Simulation summary

The recoil ejection of Cu from the surface of Cl/Cu(110) at a coverage of 8.4 atoms/nm² (kick along the outward normal to the Cu atom, which has 7 Cu-Cu and 2 Cu-Cl bonds to the surface and lies 1.82 Å below the highest atom, 0.72 nm² cell at 0 K) was studied in r2SCAN molecular dynamics (remark: this method missed its lab check on differences between elements' cohesive energies; it passes close to another atom; from the kinematics of one elastic head-on hit from behind, so not a sputtering threshold), where its minimum incident He ion energy to reach the recoil threshold equals 26.8 eV, its minimum incident Ne ion energy to reach the recoil threshold equals 8.18 eV, its minimum incident Ar ion energy to reach the recoil threshold equals 6.31 eV, its minimum incident Kr ion energy to reach the recoil threshold equals 6.10 eV, its minimum incident Xe ion energy to reach the recoil threshold equals 6.81 eV and its critical electron-beam energy for recoil ejection equals 151 keV.
The recoil ejection of Cl from the surface of reconstructed amorphous InGaZnO4 with OH, plus 1.7 HCl per nm² (kick along the outward normal to the Cl atom, which has 1 Cl-Ga bond to the surface and is outermost, 1.16 nm² cell at 0 K) was studied in r2SCAN molecular dynamics (remark: not checked against measurements; a learned potential made the glass; from the kinematics of one elastic head-on hit from behind, so not a sputtering threshold), where its minimum incident He ion energy to reach the recoil threshold equals 14.2 eV, its minimum incident Ne ion energy to reach the recoil threshold equals 5.61 eV, its minimum incident Ar ion energy to reach the recoil threshold equals 5.20 eV, its minimum incident Kr ion energy to reach the recoil threshold equals 6.20 eV, its minimum incident Xe ion energy to reach the recoil threshold equals 7.74 eV and its critical electron-beam energy for recoil ejection equals 77.8 keV.
Within r2SCAN molecular dynamics, the recoil ejection of H from the surface of (110)-oriented Si slab with one Si-H bond per top atom, to which 2.4 HF per nm² is then added (kick along the outward normal to the H atom, which has 1 H-Si bond to the surface and lies 0.70 Å below the highest atom, 1.25 nm² cell at 0 K) (remark: this method missed its lab check on differences between elements' cohesive energies; from the kinematics of one elastic head-on hit from behind, so not a sputtering threshold) is found to have a minimum incident He ion energy to reach the recoil threshold of 5.90 eV, a minimum incident Ne ion energy to reach the recoil threshold of 20.9 eV, a minimum incident Ar ion energy to reach the recoil threshold of 39.5 eV, a minimum incident Kr ion energy to reach the recoil threshold of 80.7 eV, a minimum incident Xe ion energy to reach the recoil threshold of 125 eV and a critical electron-beam energy for recoil ejection of 1.74 keV.
The recoil ejection of H from the surface of hydroxylated β-Ga2O3(010), with 5.8 terminal OH and 5.8 bridging OH per nm² (kick along the outward normal to the H atom, which has 1 H-O bond to the surface and is outermost, 1.37 nm² cell at 0 K) was studied in r2SCAN molecular dynamics (remark: not checked against measurements; from the kinematics of one elastic head-on hit from behind, so not a sputtering threshold), where its minimum incident He ion energy to reach the recoil threshold equals 8.64 eV, its minimum incident Ne ion energy to reach the recoil threshold equals 30.6 eV, its minimum incident Ar ion energy to reach the recoil threshold equals 57.8 eV, its minimum incident Kr ion energy to reach the recoil threshold equals 118 eV, its minimum incident Xe ion energy to reach the recoil threshold equals 184 eV and its critical electron-beam energy for recoil ejection equals 2.55 keV.
The recoil ejection of H from the surface of rearranged form of amorphous SiO2 with free OH, then modified (added HCl: 2.8 per nm²) (kick along the outward normal to the H atom and not to its ligands, which has 1 H-Cl bond to the surface or its ligands and lies 0.90 Å below the highest atom, 1.45 nm² cell at 0 K) was studied in r2SCAN molecular dynamics (remark: not checked against measurements; may be off, as the trajectory didn't conserve energy well; a learned potential made the glass; from the kinematics of one elastic head-on hit from behind, so not a sputtering threshold), where its minimum incident He ion energy to reach the recoil threshold equals 7.48 eV, its minimum incident Ne ion energy to reach the recoil threshold equals 26.5 eV, its minimum incident Ar ion energy to reach the recoil threshold equals 50.1 eV, its minimum incident Kr ion energy to reach the recoil threshold equals 102 eV, its minimum incident Xe ion energy to reach the recoil threshold equals 159 eV and its critical electron-beam energy for recoil ejection equals 2.21 keV.
Within r2SCAN molecular dynamics, the recoil ejection of F from the surface of (100) germanium substrate, originally bare with buckled dimers in a p(2×2) pattern, that has taken up 1.6 × 10¹⁴ HF/cm² (kick along the outward normal to the F atom, which has 1 F-Ge bond to the surface and is outermost, 1.28 nm² cell at 0 K) (remark: this method missed its lab check on differences between elements' cohesive energies; from the kinematics of one elastic head-on hit from behind, so not a sputtering threshold) is found to have a minimum incident He ion energy to reach the recoil threshold of 8.89 eV, a minimum incident Ne ion energy to reach the recoil threshold of 5.12 eV, a minimum incident Ar ion energy to reach the recoil threshold of 5.85 eV, a minimum incident Kr ion energy to reach the recoil threshold of 8.48 eV, a minimum incident Xe ion energy to reach the recoil threshold of 11.6 eV and a critical electron-beam energy for recoil ejection of 42.5 keV.
Within r2SCAN molecular dynamics, the recoil ejection of O from the surface of fluorinated m-ZrO2(001), 7.5 F nm⁻² in bridging sites (kick along the outward normal to the O atom, which has 3 O-Zr bonds to the surface and lies 1.75 Å below the highest atom, 1.07 nm² cell at 0 K) (remark: not checked against measurements; from the kinematics of one elastic head-on hit from behind, so not a sputtering threshold) is found to have a minimum incident He ion energy to reach the recoil threshold of 18.7 eV, a minimum incident Ne ion energy to reach the recoil threshold of 12.1 eV, a minimum incident Ar ion energy to reach the recoil threshold of 14.6 eV, a minimum incident Kr ion energy to reach the recoil threshold of 22.2 eV, a minimum incident Xe ion energy to reach the recoil threshold of 30.9 eV and a critical electron-beam energy for recoil ejection of 80.8 keV.
The recoil ejection of In from the surface of bare InAs(110) surface (kick along the outward normal to the In atom, which has 3 In-As bonds to the surface and lies 0.72 Å below the highest atom, 1.57 nm² cell at 0 K) was studied in r2SCAN molecular dynamics (remark: not checked against measurements; from the kinematics of one elastic head-on hit from behind, so not a sputtering threshold), where its minimum incident He ion energy to reach the recoil threshold equals 47.5 eV, its minimum incident Ne ion energy to reach the recoil threshold equals 12.2 eV, its minimum incident Ar ion energy to reach the recoil threshold equals 8.08 eV, its minimum incident Kr ion energy to reach the recoil threshold equals 6.34 eV, its minimum incident Xe ion energy to reach the recoil threshold equals 6.22 eV and its critical electron-beam energy for recoil ejection equals 258 keV.
The recoil ejection of O from the surface of bare tetragonal SrTiO3(001), TiO2-ended (kick along the outward normal to the O atom, which has 2 O-Sr and 2 O-Ti bonds to the surface and is outermost, 1.21 nm² cell at 0 K) was studied in r2SCAN molecular dynamics (remark: not checked against measurements; from the kinematics of one elastic head-on hit from behind, so not a sputtering threshold), where its minimum incident He ion energy to reach the recoil threshold equals 15.6 eV, its minimum incident Ne ion energy to reach the recoil threshold equals 10.1 eV, its minimum incident Ar ion energy to reach the recoil threshold equals 12.2 eV, its minimum incident Kr ion energy to reach the recoil threshold equals 18.5 eV, its minimum incident Xe ion energy to reach the recoil threshold equals 25.7 eV and its critical electron-beam energy for recoil ejection equals 68.1 keV.
Within r2SCAN molecular dynamics, the recoil ejection of O from the surface of bare MgO(100) surface (kick 50° from the outward normal at a random open azimuth to the O atom, which has 5 O-Mg bonds to the surface and is outermost, 1.41 nm² cell at 0 K) (remark: not checked against measurements; it probably has to squeeze past another atom; from the kinematics of one elastic head-on hit from behind, so not a sputtering threshold) is found to have a minimum incident He ion energy to reach the recoil threshold of 20.7 eV, a minimum incident Ne ion energy to reach the recoil threshold of 13.4 eV, a minimum incident Ar ion energy to reach the recoil threshold of 16.2 eV, a minimum incident Kr ion energy to reach the recoil threshold of 24.6 eV, a minimum incident Xe ion energy to reach the recoil threshold of 34.2 eV and a critical electron-beam energy for recoil ejection of 88.8 keV.
The recoil ejection of W from the surface of Cl/W(110) at a coverage of 7.1 atoms/nm² (kick along the outward normal to the W atom, which has 10 W-W and 2 W-Cl bonds to the surface and lies 1.93 Å below the highest atom, 0.85 nm² cell at 0 K) was studied in r2SCAN molecular dynamics (remark: this method missed its lab check on differences between elements' cohesive energies; the free atom's calculated spin isn't the real one's; it probably has to squeeze past another atom; from the kinematics of one elastic head-on hit from behind, so not a sputtering threshold), where its minimum incident He ion energy to reach the recoil threshold equals 154 eV, its minimum incident Ne ion energy to reach the recoil threshold equals 36.0 eV, its minimum incident Ar ion energy to reach the recoil threshold equals 21.9 eV, its minimum incident Kr ion energy to reach the recoil threshold equals 14.9 eV, its minimum incident Xe ion energy to reach the recoil threshold equals 13.2 eV and its critical electron-beam energy for recoil ejection equals 655 keV.
The recoil ejection of Br from the surface of a-Al2O3 with OH (reconstructed), OH → Br at 0.9 nm⁻² (kick along the outward normal to the Br atom, which has 1 Br-Al bond to the surface and lies 0.55 Å below the highest atom, 1.11 nm² cell at 0 K) was studied in r2SCAN molecular dynamics (remark: not checked against measurements; the fragment may still share charge with the slab where its flight was stopped; a learned potential made the glass; from the kinematics of one elastic head-on hit from behind, so not a sputtering threshold), where its minimum incident He ion energy to reach the recoil threshold equals 38.3 eV, its minimum incident Ne ion energy to reach the recoil threshold equals 10.8 eV, its minimum incident Ar ion energy to reach the recoil threshold equals 7.83 eV, its minimum incident Kr ion energy to reach the recoil threshold equals 6.96 eV, its minimum incident Xe ion energy to reach the recoil threshold equals 7.40 eV and its critical electron-beam energy for recoil ejection equals 210 keV.
Within r2SCAN molecular dynamics, the recoil ejection of Hf from the surface of HfO2(-111) (monoclinic phase), bare surface modified by O → S exchange at 6.9 nm⁻² (kick along the outward normal to the Hf atom, which has 5 Hf-S bonds to the surface and lies 1.21 Å below the highest atom, 1.31 nm² cell at 0 K) (remark: not checked against measurements; it passes close to another atom; from the kinematics of one elastic head-on hit from behind, so not a sputtering threshold) is found to have a minimum incident He ion energy to reach the recoil threshold of 183 eV, a minimum incident Ne ion energy to reach the recoil threshold of 42.9 eV, a minimum incident Ar ion energy to reach the recoil threshold of 26.2 eV, a minimum incident Kr ion energy to reach the recoil threshold of 18.0 eV, a minimum incident Xe ion energy to reach the recoil threshold of 16.0 eV and a critical electron-beam energy for recoil ejection of 740 keV.